Within HSE06 on r²SCAN geometries, an O atom (bonded to 2 In and 2 Zn; to 1 In and 3 Zn without the defect; 3.07 Å from the defect) at interstitial H (charge -1; as a hydroxyl; nearest metals Zn at 2.5 Å, Zn at 2.7 Å, In at 2.7 Å, In at 3.0 Å and In at 3.0 Å) in a-InZnO (In:Zn = 2:1) (remark: such values missed their lab check; a learned potential made the glass; the structure isn't a minimum in HSE06; it may ionize in a larger cell; metals trap two of the electrons, and in HSE06 such forms are almost never as stable as charge +1; includes a lasting rearrangement of the glass) is found to have a ¹⁷O QCC (C_Q) of -2.17 MHz.
Within LAK on r²SCAN geometries, an O atom (bonded to 2 Ga and 1 Zn at 1.85 to 2.01 Å) in a-GaZnO (Ga:Zn = 1:2) (pristine structure from quench run 4) (remark: such values missed their lab check; a learned potential made the glass) is found to have a ¹⁷O QCC (C_Q) of 3.93 MHz.
Within LAK on r²SCAN geometries, an O atom (bonded to 3 Ga and 1 Zn; 2.84 Å from the defect) at interstitial H (charge +1; as a hydroxyl; nearest metals Zn at 2.5 Å, Ga at 2.6 Å, In at 2.6 Å, Ga at 2.8 Å and Ga at 2.8 Å) in amorphous indium gallium zinc oxide with an atomic ratio of In:Ga:Zn = 1:4:1 (remark: such values missed their lab check; a learned potential made the glass; includes a lasting rearrangement of the glass) is found to have a ¹⁷O QCC (C_Q) of 1.96 MHz.
Within HSE06 on r²SCAN geometries, an O atom (bonded to 2 Ga and 1 Zn; 3.34 Å from the defect) at interstitial H (charge -1; as a hydroxyl; nearest metals Ga at 2.4 Å, Ga at 2.6 Å, Zn at 2.6 Å, Ga at 2.7 Å and Zn at 2.9 Å) in a-GaZnO (Ga:Zn = 5:1) (remark: such values missed their lab check; a learned potential made the glass; metals trap two of the electrons; includes a lasting rearrangement of the glass) is found to have a ¹⁷O QCC (C_Q) of 5.75 MHz.
Within LAK on r²SCAN geometries, an O atom (bonded to 1 In and 2 Ga; 3.89 Å from the defect) at interstitial H (charge -1; as H on metal; nearest metals In at 1.9 Å, In at 1.9 Å, Zn at 2.3 Å, In at 2.7 Å and Ga at 3.3 Å) in amorphous In-Ga-Zn oxide (In:Ga:Zn = 3:2:1) (remark: such values missed their lab check; a learned potential made the glass; usually not the lowest form at this charge) is found to have a ¹⁷O QCC (C_Q) of 4.49 MHz.
An O atom (bonded to 1 In and 3 Zn; 3.58 Å from the defect) at an O vacancy (charge 0; the missing O was bonded to 2 In and 2 Zn; nearest metals In at 1.7 Å, Zn at 2.1 Å, Zn at 2.4 Å, In at 2.6 Å and Zn at 3.2 Å) in a-InZnO (In:Zn = 1:2) was studied in LAK on r²SCAN geometries (remark: such values missed their lab check; a learned potential made the glass; it may ionize in a larger cell), where its ¹⁷O QCC (C_Q) equals -2.04 MHz.
Within LAK on r²SCAN geometries, an O atom (bonded to 1 In and 2 Ga; 3.31 Å from the defect) at interstitial H (charge -1; as H on metal; nearest metals Ga at 1.8 Å, In at 2.0 Å, In at 2.7 Å, Ga at 3.2 Å and In at 3.4 Å) in amorphous In-Ga oxide (In:Ga = 1:2) (remark: such values missed their lab check; a learned potential made the glass; usually not the lowest form at this charge) is found to have a ¹⁷O QCC (C_Q) of 4.91 MHz.
Within LAK on r²SCAN geometries, an O atom (bonded to 1 In and 2 Ga at 1.91 to 2.10 Å) in a-InGaO (In:Ga = 2:1) (pristine structure from quench run 4) (remark: such values missed their lab check; a learned potential made the glass) is found to have a ¹⁷O QCC (C_Q) of 4.10 MHz.